According to HSE06 on r2SCAN geometries, an O atom (bonded to 2 In and 2 Zn; 3.24 Å from the defect) at interstitial H (charge -1; as H on metal; nearest metals Zn at 1.7 Å, Ga at 1.9 Å, In at 3.0 Å, In at 3.3 Å and Zn at 3.4 Å) in am-InGaZnO4 (remark: such values missed their lab check; a learned potential made the glass; usually not the lowest form at this charge) has a quadrupole coupling C_Q of ¹⁷O of -2.54 MHz.
According to DD-r2SCAN, a Zn atom occupying an Al lattice site in w-AlN (net spin 2 μB at charge +1 and 1 μB at charge 0) has a mass-weighted displacement ΔQ between the charge states (+1/0) of 1.53 amu^½ Å and a largest displacement of an atom between the charge states (+1/0) of 0.15 Å.
According to HISS, near-interface O vacancy in Al2O3/Si(001) (2.8 Å into the amorphous Al2O3 from interface 1, the upper (001) face of Si against Al2O3, at a site bonded to 3 Al) (remark: one site in one model; shallow levels aren't counted; a nearby site is lower; a lower state of another sort isn't counted; a lower structure may be missing) has a stable charge with the Fermi level at the VBM of Si of 2 e and a stable charge with the Fermi level at the CBM of Si of 0.00 e.
According to r2SCAN+rVV10, polar Pca2₁ ZrO2 containing Sb on 6.25% of cation sites together with compensating O-site vacancies on 1.56% of O sites (stress-free, one quasi-random Zr30Sb2O63 cell, lowest unconstrained path found for polarization reversal in 32 formula units) has a volume per cation site (at the transition state) of 34.28 Å³ and a theoretical band gap (at the transition state) of 2.86 eV.
According to ωB97M-V/SMD//B3LYP-D4 with no outer waters, the aqueous [Co(H2PO4)(H2O)5]⁺ ion (octahedral, quartet, ligand bound by 1 phosphoryl O, protonated at phosphoryl O ×2; ligand, in any protonation state: phosphate) has a HOMO energy of -10.306 eV, a LUMO energy (may be a diffuse state) of 0.423 eV, a continuum solvation energy of -405.3 kJ/mol and a dipole moment (about the center of mass) of 18.82 D.
At the r2SCAN meta-GGA level, a Ga atom (bonded to 5 O; 3.03 Å from the defect) at an O vacancy (charge 0; the missing O was bonded to 2 In, 1 Ga and 1 Zn; nearest metals Ga at 1.5 Å, In at 1.9 Å, Zn at 2.0 Å, In at 2.6 Å and Ga at 3.0 Å) in amorphous In-Ga-Zn-O (In:Ga:Zn = 3:1:2) (remark: not checked against measurements; a learned potential made the glass; with the core hole its sign may differ) shows an initial-state Ga 1s binding-energy shift (relative to its element's mean in the defect-free film) of 0.13 eV and an initial-state Ga 1s binding-energy shift (relative to the same atom without the defect) of -0.03 eV.
At the optB88-vdW//r2SCAN+rVV10 level, HfCl4 adsorbed on a full inhibitor layer of diethyl sulfide (bound by Et2S → C2H5S* + C2H5*; 2.5 per nm²) on clean (0001) facet of Ru (1.57 nm² cell) (remark: not checked against measurements; the inhibitors move aside, over an unknown barrier) shows a molecular adsorption energy (negative if bound) of -1.57 eV.
At the RPBE on r2SCAN geometries level, a recoiling Si atom in SiC [P63mc] (4H polytype, on one of the polytype's inequivalent sites, bonded to 4 C, 192-atom cell at 0 K, kicked about 3° off the line of one of its bonds, away from that neighbour, 69° from pointing at a bonded neighbour, 69° from the c axis, on a line that passes 1.6 Å from the C atom 3.2 Å ahead, one trajectory after a recoil of 24.8 eV) (remark: not checked against measurements) shows an energy stored in the relaxed damage of 13.93 eV.
According to PBEsol ΔSCF on r2SCAN+rVV10 geometries, a C atom (bonded to O and 2 C, and to Ti of the surface) of intact adsorbed hexafluoroacetylacetone (enol) on TiN(111), with a full layer of O in the places of the next N, and H on one O in three (coverage 1.08 per nm²) (remark: not checked against measurements; an idealized termination; a bond of the surface opens) has a core-level C 1s binding-energy shift (relative to C bonded to O and 2 C in gaseous Hhfac, 1.23, 1.43 and 1.54 Å from its heavy neighbours, after adding the adsorbate-free surface's work function) of -5.13 eV.
At the ωB97M-V//PBE0-D3(BJ) level, gaseous RuH2(CO)4 shows a ground-state spin multiplicity of 1.
At the RPBE//rev-vdW-DF2 level, the reaction Mo(C6H6)* → Mo* + C6H6* on Si-terminated hexagonal MoSi2(10-11) (remark: this method puts whole depositions too far uphill) shows a reaction energy (each species adsorbed separately) of 1.64 eV.
At the harmonic transition-state theory on RPBE//rev-vdW-DF2 level, the reaction step from Al(CH3)2* and MoOCl4* to Al(CH3)2Cl* and MoOCl3* on the Mo(110) facet (remark: the path may rise further; only an estimate, as no saddle converged; further bonds break past the saddle) shows a log10 of the forward rate constant in s⁻¹ (200 °C, per site at unit coverages) of 5.1, a log10 of the forward rate constant in s⁻¹ (300 °C, per site at unit coverages) of 6.3, a log10 of the forward rate constant in s⁻¹ (400 °C, per site at unit coverages) of 7.2 and a log10 of the backward rate constant in s⁻¹ (300 °C, per site at unit coverages) of 4.1.
At the r2SCAN meta-GGA level, a free-standing (100) nanofilm (thickness 0.92 nm) of cubic ZrN [Fm-3m] (4 atomic layers, 300 K, current along [011], by projection on atomic spheres) shows a share of the ballistic conductance (layer 1 from the top, Zr/N) of 23.5 % and a share of the ballistic conductance (layer 2 from the top, Zr/N) of 26.5 %.
At the DD-PBE0 on HSE06 geometries level, a vacancy of Zr in HfZrO4 [Pc] (polar orthorhombic phase, Hf and Zr in alternate (001) planes, charge -3, spin 1/2, about C1 symmetry, nucleus: Hf with 7 O at 2.01 to 2.31 Å, 4.17 Å from the atom with the most spin) (remark: this charge is never the stable one; the isotropic part lacks core polarization) shows an isotropic ¹⁷⁷Hf hyperfine coupling a of 18.2 MHz and an axial ¹⁷⁷Hf hyperfine coupling b (A∥ = a + 2b) of 3.25 MHz.
At the r2SCAN on r2SCAN+rVV10 geometries level, a surface W atom (bonded to 10 W, and to Mo and Cl of the adsorbate; level with the adsorbate-free surface's top heavy atom; one of 2 alike) beside the adsorbed product of the step MoOCl4 → MoOCl3* + Cl* on uncovered (110) face of tungsten (coverage 0.88 per nm²) (remark: not fully relaxed in its magnetic state; the product may have lower forms) shows a Bader charge of W (ground state) of 0.19 e, a Bader charge of W (with the core hole, counting its charge) of -0.41 e and a range of the initial-state W 4f7/2 shifts over the like atoms (highest less lowest) of 0.14 eV.
At the r2SCAN+rVV10 level, Ni_5/CH3–Si(111) (one CH3 on each top-layer Si atom) (unreacted with the surface) (remark: this method missed its lab check; may include a change of the surface itself; an atom lies within the surface; a larger cell may hold a lower, longer shape; the flat form isn't level) shows an energy of the heaped or upright form less the flat-lying form of 1.80 eV.
According to transition-state theory on CCSD(T)//PBE0-D3(BJ), the gas-phase reaction TaCl5 + HF → TaFCl4 + HCl (remark: not checked against measurements; the reactants first form a complex; the barrier from the reactants' complex may be much higher) has a log10 of the rate per molecule in s⁻¹ under 100 Pa of the co-reactant (200 °C) of 2.8, a log10 of the rate per molecule in s⁻¹ under 100 Pa of the co-reactant (300 °C) of 2.9 and a log10 of the rate per molecule in s⁻¹ under 100 Pa of the co-reactant (400 °C) of 2.9.
At the r2SCAN + a Boltzmann size-effect model level, L10 PdZn [P4/mmm] ((101) top surface, current along [010], single crystal with fully diffuse surfaces) (remark: not checked against measurements; its bulk resistivity comes from a calculation that missed its lab check) shows a square-wire resistivity at 295 K (5 nm wide) of 46.2 μΩ cm, a square-wire resistivity at 295 K (10 nm wide) of 25.6 μΩ cm and a square-wire resistivity at 295 K (20 nm wide) of 15.1 μΩ cm.
At the RPBE ΔSCF on r2SCAN+rVV10 geometries level, a C atom (bonded to 3 H and Si) of gaseous methylsilane (SiH3Me) (isolated molecule) shows a core-level C 1s binding energy (from the vacuum level, calibrated to one measured line) of 290.41 eV and a core-level C 1s binding-energy shift (relative to C bonded to 4 H in gaseous CH4) of -0.43 eV.
According to transition-state theory on rev-vdW-DF2//r2SCAN+rVV10 (no better than guessing on published processes), the initial uptake of (cyclopentadienyl)tris(dimethylamido)hafnium after the inhibitor butanal (100 Pa; a layer with a one-molecule gap in each cell wherever it stays) on clean Ru(0001) vs. amorphous HfO2 with 6.7 OH/nm² (precursor at 10 Pa) (remark: this method missed its lab check on sticking probabilities; first steps on ideal surfaces, not a film's selectivity; one patch of a glass that a learned potential made; this approach missed its lab check on selectivity; uptake on HfO2 is rough; uptake on Ru(0001) may be too high) has a log10 of the uptake rate on Ru(0001) over that on HfO2 (150 °C) of -6.5, a log10 of the uptake rate on Ru(0001) over that on HfO2 (250 °C) of -7.3 and a log10 of the uptake rate on Ru(0001) over that on HfO2 (350 °C) of -7.5.
According to harmonic transition-state theory on rev-vdW-DF2, Mo((CH3)3CNH2)(NH)* → Mo(NH)* + (CH3)3CNH2* on the Mo/N-terminated β-Mo2N(001) surface (remark: this method missed its lab check on barriers; the program warned about an electronic state; no saddle, and the path may rise further) has a log10 of the backward rate constant in s⁻¹ (300 °C, per site at unit coverages) of 10.0.
According to r2SCAN+rVV10 on rescaled rev-vdW-DF2 geometries, Cl in place of one Ti atom 4.6 Å below the Si/Ti-terminated C54-TiSi2(131) surface (axes a < b < c, Cl relaxes off the site) (remark: the same calculation in rev-vdW-DF2 missed its lab check on pure metals; a host atom moved far off its site; metastable, as a structure with a displaced host atom lies lower) has a substitution energy (Cl taken from gaseous HCl minus ½ H2, Ti returned to solid Ti) of 5.42 eV.
At the r2SCAN-D4//ωB97X-D3(BJ) level, the reaction SiI3(g) + e⁻ → SiI2⁺(g) + I⁻(g) + e⁻ (remark: not checked against measurements) shows a thermochemical threshold energy at 0 K of 7.27 eV.
At the ωB97X-D3(BJ) level, gaseous BCl2(NHtBu)⁻ (doublet, anion of: (tert-butylamino)dichloroborane) (remark: the ion is at best metastable) shows a shortest B-Cl distance (center to ligand) of 1.868 Å, a longest B-Cl distance (center to ligand) of 1.951 Å, a B-N distance of 1.464 Å, a Cl-B-Cl angle of 109 degrees, a smallest Cl-B-N angle of 110 degrees and a largest Cl-B-N angle of 117 degrees.
At the harmonic transition-state theory on optB88-vdW//rev-vdW-DF2 level, the reaction CH3C(O)CHC(O)CH2O* + O* → CH3C(O)CHC(O)CHO* + OH* on Cu(111) (remark: the same calculation in rev-vdW-DF2 missed its lab check on barriers) shows a log10 of the forward rate constant in s⁻¹ (200 °C, per site at unit coverages) of 6.2, a log10 of the forward rate constant in s⁻¹ (300 °C, per site at unit coverages) of 7.4, a log10 of the forward rate constant in s⁻¹ (400 °C, per site at unit coverages) of 8.2 and a log10 of the backward rate constant in s⁻¹ (300 °C, per site at unit coverages) of 5.8.
At the r2SCAN-D4//PBE0-D3(BJ) level, the gas-phase reaction Bi(OiPr)3 → BiH(OiPr)2 + Me2CO (remark: not checked against measurements) shows a reaction enthalpy at 298 K of 96.2 kJ/mol.
According to PW6B95-D3(BJ)//ωB97X-D3(BJ), the reactant complex of the gas-phase reaction HN(CH3)2 + cyclo[OSiH2OSiH2OSiH2] → CH3N(CH3)SiH2OSiH2OSiH2OH (singlet; second reactant: a molecular model of a siloxane ring of three Si; surface modeled: silica) (remark: not checked against measurements) has an enthalpy at 298 K relative to the separated reactants of -30.7 kJ/mol.
According to r2SCAN+rVV10, a top Ni atom (originally bonded to 5 Cl) carrying 2 acac (the surface has 2 Cl fewer) on NiCl2(10-14) (1.44 nm² cell) has a Bader charge of the Ni atom of 1.27 e, a total Bader charge of the ligands of -1.28 e, an outward displacement of the Ni atom of 0.29 Å, a length of the Ni atom's shortest bond to the surface of 2.36 Å and a number of the Ni atom's remaining bonds to the surface of 3.
At the transition-state theory on r2SCAN+rVV10 level, the etch step (*NH)2(*O)SiF + H2O(g) → (*NH)(*O)SiF(OH) + *NH2 (H2O breaking the Si-N back bond; NH in place of two of the site's O neighbours) on hydroxylated (101) surface of α-cristobalite SiO2 with 4.9 single silanol groups nm⁻² (1.63 nm² cell) (remark: this method missed its lab check on barriers) shows a log10 of the rate of crossing the barrier in s⁻¹ (from the gas at 1 Torr, per free site, 25 °C) of -10.5, a log10 of the rate of crossing the barrier in s⁻¹ (from the gas at 1 Torr, per free site, 250 °C) of -5.3, a log10 of the rate of crossing the barrier in s⁻¹ (from the gas at 1 Torr, per free site, 600 °C) of -2.4, a log10 of the rate constant of crossing the barrier in s⁻¹ (from the adsorbed state, 25 °C) of -9.9, a log10 of the rate constant of crossing the barrier in s⁻¹ (from the adsorbed state, 250 °C) of -0.5 and a log10 of the rate constant of crossing the barrier in s⁻¹ (from the adsorbed state, 600 °C) of 4.5.
At the scalar-relativistic r2SCAN level, an isolated pair of neutral B and Cu atoms (lowest electronic state found, classical scattering by the repulsive part of the potential, Cu striking B at rest, by laboratory energy) (remark: not checked against measurements) shows a nuclear stopping cross section (at 688 eV) of 305 eV Å², a nuclear stopping cross section (at 2064 eV) of 520 eV Å², a nuclear stopping cross section (at 6878 eV) of 780 eV Å² and a nuclear stopping cross section (at 20635 eV) of 942 eV Å².
At the r2SCAN on r2SCAN+rVV10 geometries level, a C atom (bonded to H and 2 C) of intact adsorbed aniline on bare Co(0001) (coverage 1.19 per nm²) shows a Bader charge of C (ground state) of -0.16 e, a Bader charge of C (with the core hole, counting its charge) of -1.23 e and an adsorbate's gain of Bader electrons with the core hole (which overstates the charge transfer) of 0.85.
At the r2SCAN on r2SCAN+rVV10 geometries level, a free-standing (10-10)-cut membrane of corundum-structured Al2O3 (R-3c) comprising 8 cationic layers (indexed on a 4.8 × 4.8 × 13.0 Å cell, 2×1 cell, bare, doped with 1 Y for Al per 123 Å² cell, dopants in the outermost cation layer) (remark: the same calculation in r2SCAN+rVV10 missed its lab check) shows a segregation energy from the film's middle (negative if favorable) of -2.116 eV per Y.